First-principles data

At the ωB97X-D3(BJ) level, gaseous BMe2(Me-amd)⁻ (doublet, anion of: (N,N'-dimethylacetamidinato)dimethylborane) (remark: the ion is at best metastable) shows a B–C distance (center to ligand) of 1.634 Å, a B–N distance (center to ligand) of 1.595 Å, a θ(C–B–C) of 113 deg, a smallest angle subtended at boron by its carbon and nitrogen neighbours of 114 deg, a largest ∠C–B–N of 115 deg and a θ(N–B–N) of 83 deg.